DFT results

Ir4Co3CaO12 in Im-3; r2SCAN meta-GGA; total magnetic moment per atom 0.25 Bohr magnetons per atom
FePd in R-3m; DFT (PBEsol); total magnetic moment per atom 1.58 Bohr magnetons per atom; vs experiment: FePd (disordered fcc, Fm-3m): saturation moment per atom = 1.5 μB (298 K, atomically disordered)
NiRu2 in Fm-3m, on the lattice of Fe2Ni; DFT-LDA; total magnetic moment per atom 0.00 Bohr magnetons per atom
VWN2Se2 in P4/mmm, -3% biaxial strain in the (001) plane; DFT (PBE); total magnetic moment per atom 0.09 Bohr magnetons per atom
Ni3Pt3Fe2 in P-4m2, -1% biaxial strain in the (001) plane; DFT (PBEsol); total magnetic moment per atom 1.16 Bohr magnetons per atom
Co in Fm-3m; DFT (PBE); total magnetic moment per atom 1.61 Bohr magnetons per atom; vs experiment: saturation moment per atom = 1.75 μB (fcc, 0 K)
VCrO4 in P-421m, -2.4% biaxial strain in the (100) plane; DFT (PBE); total magnetic moment per atom 0.50 Bohr magnetons per atom
NiFeB in Ima2, +2.4% biaxial strain in the (001) plane; LDA (VWN); total magnetic moment per atom 0.66 Bohr magnetons per atom
Rb2Co3MnF12 in R-3m; PBE+U; total magnetic moment per atom 0.33 Bohr magnetons per atom
V3WO8 in Pmmm, +2.25% shear strain between [010] and [001]; DFT (PBE); total magnetic moment per atom 0.35 Bohr magnetons per atom
TiLaO3 in P-3m1, at 2.5 GPa; DFT (PBE); total magnetic moment per atom 0.20 Bohr magnetons per atom; vs experiment: TiLaO3 (phase not stated) at ambient pressure: saturation moment per atom = 0.0014 μB (4.2 K, weak ferromagnet)
Gd12Co6Sn in Im-3; PBE+U; total magnetic moment per atom 4.47 Bohr magnetons per atom
NbVC2 in P-6m2; DFT-LDA; total magnetic moment per atom 0.00 Bohr magnetons per atom
NbFeO4 in Cmmm, spins alternating (110) planes; DFT (PBEsol); total magnetic moment per atom 0.00 Bohr magnetons per atom
FeB-type MnB, spins alternating (010) planes; DFT (PBE); total magnetic moment per atom 0.00 Bohr magnetons per atom; vs experiment: MnB (Pnma): saturation moment per atom = 0.96 μB
AlRuLa2O6 in I4/m, -1% biaxial strain in the (001) plane; DFT (PBEsol); total magnetic moment per atom 0.10 Bohr magnetons per atom
ZnMnSb2O7 in C2; HSEsol; total magnetic moment per atom 0.45 Bohr magnetons per atom
Al3Co2Sm in P6/mmm, +0.5% biaxial strain in the (0001) plane; WC; total magnetic moment per atom 1.01 Bohr magnetons per atom
ZnCu2SiO4 in P-3m1; DFT (PBE); total magnetic moment per atom 0.00 Bohr magnetons per atom
Ni6FeMn in P4/mmm, +3.6% uniaxial strain along [001]; DFT (PBE); total magnetic moment per atom 1.23 Bohr magnetons per atom
A-type Gd2O3, -1% biaxial strain in the (0001) plane; WC+U; total magnetic moment per atom 2.80 Bohr magnetons per atom
VK2RbO4 in P-1; r2SCAN meta-GGA; total magnetic moment per atom 0.00 Bohr magnetons per atom
VTiO4 in Cmmm, -3% uniaxial strain along [010]; WC; total magnetic moment per atom 0.17 Bohr magnetons per atom
NiPtCu in P3m1; revPBE; total magnetic moment per atom 0.20 Bohr magnetons per atom